First-principles data

Co2ZnAl3 in P4/mmm / DFT (LDA) / electronic density of states near the Fermi level (within about 0.2 eV): 0.498 states/eV per atom / spin polarization near EF: 16.78 % / maximum local spin moment: 0.254 Bohr magnetons
In4GeS3 in Pmmn / DFT-PBEsol / electronic density of states near the Fermi level (within about 0.4 eV): 0.228 states/eV per atom
Ag2Al2S3Te in C2 / PET-MAD-S 1.6 (machine-learned potential) / B0: 56 GPa
Cd3Hg2Te5 in Cm, P substituting for Te (site 2 of 5), 1 in 15 / PET-OMat-S (machine-learned potential) / substitution energy: 1.10 eV
YPtPdIn in P63mc, Sr substituting for Y, 1 in 8 / DFT-r2SCAN / substitution energy: 1.28 eV
Ca3Sn2O7 in Cmc2_1, N substitutional on O (next to 2 Ca and 2 Sn), 1-in-14 replacement / DFT (LDA) (remark: doubtful: it includes the strain energy of another functional's geometry) / substitution energy: 5.41 eV
hexagonal Pd2Ge in P-62m / rev-vdW-DF2 / electronic density of states near the Fermi level (within about 0.4 eV): 0.258 states/eV per atom
W3Se2Te4 in P-6m2, neutral vacancy on the W sublattice (next to 6 Se), 36 atoms/cell / DFT-r2SCAN (remark: doubtful: the moment doesn't fit the electron count, so bands are partly filled on this k-mesh) / total spin magnetic moment of the cell: 1.301 Bohr magnetons / maximum local spin moment: 0.272 Bohr magnetons